N-decorated O vacancy near the interface of amorphous HfO2 on amorphous InGaZn4O7, distance from interface 2 into the amorphous InGaZn4O7: 0.9 Å / TASK (remark: one site in one model; the glass itself may hold the carrier; the defect moves or rebonds away from this site; includes a wider rearrangement of the stack; the same calculation in HSE06 missed its lab check) / Fermi level above the amorphous InGaZn4O7 VBM at which charge states +5 and +4 have equal formation energy: 0.47 eV
gaseous SnOBr2, name: dibromooxotin / binary-encounter-Bethe (BEB) theory on G0W0 levels//ωB97X-D3(BJ) (remark: not checked against measurements) / total electron-impact ionization cross section Q_ion(100 eV): 12.7 Å² / total electron-impact ionization cross section Q_ion(200 eV): 9.75 Å² / total electron-impact ionization cross section Q_ion(500 eV): 5.56 Å² / total electron-impact ionization cross section Q_ion(1000 eV): 3.32 Å²
thermal ALD of CuAl on Al/Cu-terminated η2-CuAl(001) (axes b < c < a) from Cu(hfac)(cod), then AlI3, then H2, doses: 10 Pa for 2 s then 100 Pa for 10 s then 100 Pa for 10 s, with 5 s purges, cod: 1,5-cyclooctadiene, hfac: hexafluoroacetylacetonate / a mean-field microkinetic model on optB88-vdW//rev-vdW-DF2 (worse than guessing on published processes) (remark: this model missed its lab check; the precursor already loosens a ligand as it lands; the model has no sink for the precursor's carbon, so any that stays limits growth; saturation is unsure, as dense layers rebuild the surface; no growth of CuAl; that may be false, as this functional puts deposition too far uphill; not yet steady) / net Al growth per cycle at 400 °C: 0.00 atoms/nm² / net Cu growth per cycle at 400 °C: 0.00 atoms/nm²
In-Ga-O in the amorphous phase (In:Ga at. ratio 1:5), Ga atom (neighbours O at 1.81, 1.87 and 1.88 Å; H at 1.62 Å; nearest metal Ga at 3.09 Å; 1.62 Å from the defect) at an O vacancy holding two H (charge +2; as one H on metal and a hydroxyl; the missing O was bonded to 1 In and 2 Ga; nearest metals Ga at 1.8 Å, Ga at 1.9 Å, In at 2.5 Å, Ga at 3.2 Å and Ga at 3.6 Å) / HSE06 on r2SCAN geometries (remark: such values missed their lab check; a learned potential made the glass) / nuclear quadrupole coupling constant C_Q of ⁷¹Ga: 14.7 MHz / ηQ: 0.89
bilayer of GaSe-type In2SSe (Se-In-In-S from the bottom) on GaSe-type In2SSe (S-In-In-Se from the bottom) with its upper layer shifted 5/12 of the cell's long diagonal from AbbA AbbA stacking, sites lettered from the bottom, anions in capitals, AbbA BccB is at 1/3 / r2SCAN+rVV10 (remark: not checked against measurements) / relative stacking energy (AbbA BccB set to zero): 9.48 meV per unit cell / interlayer distance between facing atomic planes: 3.223 Å / electrostatic potential difference (vacuum above minus vacuum below): -3.6 mV
ZrN(100) + 28.6 F/nm² (adsorbed on the bare surface), surface area of 0.84 nm² per cell / RPBE//r2SCAN+rVV10 (remark: a rebuilt layer, which a real surface needn't reach; its electronic state is in doubt; the slab may be too thin) / φ: 5.45 eV / work function change relative to the unmodified surface: 3.32 eV
non-crystalline Ga2O3, Ga atom (bonded to 6 O at 1.94 to 2.10 Å), defect-free, melt-quenched sample 6 / HSE06 on r2SCAN geometries (remark: such values missed their lab check; a learned potential made the glass) / nuclear quadrupole coupling constant C_Q of ⁷¹Ga: -8.3 MHz
gaseous Ge(NH2)3, name: triamidogermanium / binary-encounter-Bethe (BEB) theory on G0W0 levels//ωB97X-D3(BJ) (remark: not checked against measurements) / electron impact energy at maximum σ_ion: 71 eV